Calculated properties

reaction RuCp2* → Ru(Cp)* + (Cp)* on Ru(0001) precovered with 1.9 (Cp) per nm², 1.59 nm² cell
functional: harmonic transition-state theory on r2SCAN+rVV10//rev-vdW-DF2
remark: the same calculation in rev-vdW-DF2 missed its lab check on clean surfaces' barriers; DFT didn't follow the whole path; may be too fast, as any rise to the separated fragments isn't counted
log10 of the forward rate constant in s⁻¹ (200 °C): 0.2
log10 of the forward rate constant in s⁻¹ (300 °C): 2.4
log10 of the forward rate constant in s⁻¹ (400 °C): 3.9
log10 of the reaction probability per collision from the gas (300 °C, if the layer doesn't block it): -7.8

the reaction SiBr2Cl* → SiBrCl* + Br* on Si-terminated NbSi2(10-12)
functional: harmonic transition-state theory on optB88-vdW//rev-vdW-DF2
remark: the same calculation in rev-vdW-DF2 missed its lab check on barriers
log10 of the forward rate constant in s⁻¹ (200 °C): 11.0
log10 of the forward rate constant in s⁻¹ (300 °C): 11.3
log10 of the forward rate constant in s⁻¹ (400 °C): 11.5
log10 of the backward rate constant in s⁻¹ (300 °C, per site at unit coverages): 8.1

SiF$_2$(a) → SiF(a) + F(a) on the Mo(110) surface with a preadsorbed silicon density of 14.3 atoms/nm², 1.12 nm² cell
functional: harmonic transition-state theory on optB88-vdW//rev-vdW-DF2
remark: the same calculation in rev-vdW-DF2 missed its lab check on clean surfaces' barriers; the saddle has no imaginary mode on a rigid slab
log10 of the forward rate constant in s⁻¹ (200 °C): 4.9
log10 of the forward rate constant in s⁻¹ (300 °C): 6.2
log10 of the forward rate constant in s⁻¹ (400 °C): 7.1
log10 of the backward rate constant in s⁻¹ (300 °C, per site at unit coverages): 7.4
log10 of the reaction probability per collision from the gas (300 °C): 0.0

the reaction CoCp2* → Co(cyclo[CCHCHCHCH])(Cp)* + H* on Co/Si-terminated CoSi(100) precovered with 20.5 Co per nm², 1.56 nm² cell
functional: harmonic transition-state theory on r2SCAN+rVV10//rev-vdW-DF2
remark: the same calculation in rev-vdW-DF2 missed its lab check on clean surfaces' barriers; the energy of spin polarization is rev-vdW-DF2's; it may split as it lands; the slab's lower magnetic state isn't used; may be too fast, as any rise to the separated fragments isn't counted
log10 of the forward rate constant in s⁻¹ (200 °C): 13.0
log10 of the forward rate constant in s⁻¹ (300 °C): 13.1
log10 of the forward rate constant in s⁻¹ (400 °C): 13.1